Simulation summary

- ordered Hf$_{0.5}$Zr$_{0.5}$Ga$_{3}$ in P4/mmm, no. 123: r²SCAN plasma energy 7.57 eV, v$_{F}$,rms 9.99 ×10⁵ m/s, interconnect figure of merit ρλ 9.24 ×10⁻¹⁶ Ω m², minimum unscreened plasma frequency 7.51 eV, maximum plasma frequency 7.69 eV, ρλ along the most favorable axis 8.97 ×10⁻¹⁶ Ω m²
- MnCuAu$_{4}$ in P4/mmm, no. 123: r²SCAN plasma energy 5.92 eV, v$_{F}$,rms 8.47 ×10⁵ m/s, interconnect figure of merit ρλ 12.4 ×10⁻¹⁶ Ω m², minimum unscreened plasma frequency 5.09 eV, maximum plasma frequency 6.29 eV, ρλ along the most favorable axis 11.0 ×10⁻¹⁶ Ω m²
- AgBi3 in Imm2: r²SCAN+rVV10 plasma energy 5.93 eV, v$_{F}$,rms 9.45 ×10⁵ m/s, interconnect figure of merit ρλ 14.1 ×10⁻¹⁶ Ω m², minimum unscreened plasma frequency 4.88 eV, maximum plasma frequency 7.05 eV, ρλ along the most favorable axis 10.3 ×10⁻¹⁶ Ω m²
- ICl$_{5}$ in Pm, no. 6: r²SCAN+rVV10 plasma energy 2.05 eV, v$_{F}$,rms 4.23 ×10⁵ m/s, interconnect figure of merit ρλ 63.5 ×10⁻¹⁶ Ω m², minimum unscreened plasma frequency 0.12 eV, maximum plasma frequency 3.32 eV, ρλ along the most favorable axis 30.0 ×10⁻¹⁶ Ω m²
- Ba$_{2}$Ga$_{5}$Sn$_{3}$ in C2/c, no. 15: r²SCAN plasma energy 4.74 eV, v$_{F}$,rms 8.78 ×10⁵ m/s, interconnect figure of merit ρλ 20.7 ×10⁻¹⁶ Ω m², minimum unscreened plasma frequency 1.95 eV, maximum plasma frequency 6.12 eV, ρλ along the most favorable axis 13.0 ×10⁻¹⁶ Ω m²
- Sr$_{2}$IrAuN in P4/mmm, no. 123: r²SCAN plasma energy 4.96 eV, v$_{F}$,rms 7.55 ×10⁵ m/s, interconnect figure of merit ρλ 15.6 ×10⁻¹⁶ Ω m², minimum unscreened plasma frequency 3.50 eV, maximum plasma frequency 7.03 eV, ρλ along the most favorable axis 8.39 ×10⁻¹⁶ Ω m²
- ScPtGaGe in Cmc2$_{1}$, no. 36: r²SCAN plasma energy 3.76 eV, v$_{F}$,rms 4.74 ×10⁵ m/s, interconnect figure of merit ρλ 20.3 ×10⁻¹⁶ Ω m², minimum unscreened plasma frequency 3.39 eV, maximum plasma frequency 4.16 eV, ρλ along the most favorable axis 16.1 ×10⁻¹⁶ Ω m²
- Sc3Cu2Zn4 in C2/m: r²SCAN plasma energy 4.18 eV, v$_{F}$,rms 4.71 ×10⁵ m/s, interconnect figure of merit ρλ 14.1 ×10⁻¹⁶ Ω m², minimum unscreened plasma frequency 3.27 eV, maximum plasma frequency 4.98 eV, ρλ along the most favorable axis 10.3 ×10⁻¹⁶ Ω m²
- Co$_{2}$Ni$_{3}$Cu in P$\bar{3}$m1, no. 164: r²SCAN plasma energy 6.10 eV, v$_{F}$,rms 4.24 ×10⁵ m/s, interconnect figure of merit ρλ 8.00 ×10⁻¹⁶ Ω m², minimum unscreened plasma frequency 5.75 eV, maximum plasma frequency 6.27 eV, ρλ along the most favorable axis 7.36 ×10⁻¹⁶ Ω m²
- Y2Hf4Al3C3 in C2/c: r²SCAN plasma energy 2.77 eV, v$_{F}$,rms 4.04 ×10⁵ m/s, interconnect figure of merit ρλ 26.6 ×10⁻¹⁶ Ω m², minimum unscreened plasma frequency 1.66 eV, maximum plasma frequency 3.24 eV, ρλ along the most favorable axis 19.7 ×10⁻¹⁶ Ω m²
- Zr4Nb2Al3C3 in C2/c: r²SCAN plasma energy 2.60 eV, v$_{F}$,rms 3.56 ×10⁵ m/s, interconnect figure of merit ρλ 28.1 ×10⁻¹⁶ Ω m², minimum unscreened plasma frequency 2.30 eV, maximum plasma frequency 2.76 eV, ρλ along the most favorable axis 26.7 ×10⁻¹⁶ Ω m²
- YPd$_{2}$Al$_{9}$ in I4$_{1}$/amd, no. 141: r²SCAN plasma energy 3.45 eV, v$_{F}$,rms 4.41 ×10⁵ m/s, interconnect figure of merit ρλ 19.8 ×10⁻¹⁶ Ω m², minimum unscreened plasma frequency 3.06 eV, maximum plasma frequency 4.13 eV, ρλ along the most favorable axis 15.7 ×10⁻¹⁶ Ω m²